Compound & Space group & Functional & Remark & Total magnetic moment per atom [μB/atom] \\
\hline
Th3O2N2F2 & P-3m1 & vdW-DF3-opt2 & - & 0.00 \\
NdMg2Ni & Cmcm & r2SCAN & 4f moments left out & 0.00 \\
AlZrAu$_{2}$ & Fm-3m, #225 & r2SCAN & - & 0.00 \\
RhThP & P-6m2, #187 & r2SCAN & - & 0.00 \\
Ca4RhAu15Pb4 & R3m & r2SCAN & the magnetic order is undecided & 0.02 \\
InTlBr$_{4}$Cl$_{2}$ & C2/m, #12 & r2SCAN+rVV10 & - & 0.00 \\
Cs$_{2}$HF$_{2}$I & P4/mbm, #127 & r2SCAN+rVV10 & - & 0.00 \\
AlPdBa & P4/nmm, #129 & r2SCAN+rVV10 & - & 0.00 \\
GaPtYb & Pnma, #62 & r2SCAN & - & 0.00 \\
NbFeMn$_{2}$O$_{6}$ & R3, #146 & r2SCAN+U & - & 0.00 \\
LaKSe$_{2}$ & R-3m, #166 & r2SCAN & - & 0.00 \\
Ir4In3GaB2 & Cm & r2SCAN & - & 0.00 \\
NiAsSe & P2$_{1}$3, #198 & r2SCAN & - & 0.00 \\
CuNaSe & P4/nmm, #129 & r2SCAN & - & 0.00 \\
Zr$_{2}$Bi$_{2}$S$_{7}$ & R-3m, #166 & r2SCAN+rVV10 & - & 0.00 \\
ThSe$_{2}$ & Pnma, #62 & r2SCAN+rVV10 & - & 0.00 \\